Crystal  Symmetry  System  Method  Remark  Result
MgCuAs  P3m1, no. 156  (11-20) surface plane, thickness t = 4.1 Å  r²SCAN+D3(BJ)-ATM  -  surface formation energy 1.0 J m⁻²
AlB2-type zirconium diboride  -  zirconium-site magnesium, sublattice concentration 1/8  AM05  doubtful: it includes the strain energy of another functional's geometry  ΔE_sub 3.4 eV
BaCaZnIn  F-43m, no. 216  -  r²SCAN+SOC  -  electronic density of states near the Fermi level (within about 0.4 eV) 0.697 states/eV per atom
Cs3MnI5  I4/mcm, no. 140  -  DD-RSH-CAM  -  theoretical largest spacing between adjacent energy levels near the Fermi level 5.659 eV; theoretical energy of the lowest unoccupied state relative to the highest occupied state 5.659 eV; highest spin magnetic moment among all atomic sites 4.732 μ_B
YNiAl2  Cmcm  -  MACE-MPA-0 (machine-learned potential)  -  K0 82 GPa
4H-silicon carbide  -  silicon-site lithium (site 1 of 2), sublattice concentration 1/16  r2SCAN meta-GGA  -  length of lattice vector a 3.086 angstrom; lattice parameter c 10.15 angstrom; avg. dopant–NN distance (4 neighbors) 2.102 angstrom; per-atom volume change ΔV/V0 1.410 %
Ca3Mg2Ag  P4/mmm, no. 123  neutral vacant calcium site (13-fold site), 24-atom simulation cell  DFT (PBEsol)  -  electronic density of states near the Fermi level (within about 0.4 eV) 0.765 states/eV per atom
In2Ga3As3Sb2  Cm  -  r2SCAN meta-GGA  -  length of lattice vector a 7.377 angstrom; length of lattice vector b 21.39 angstrom; lattice parameter c 4.242 angstrom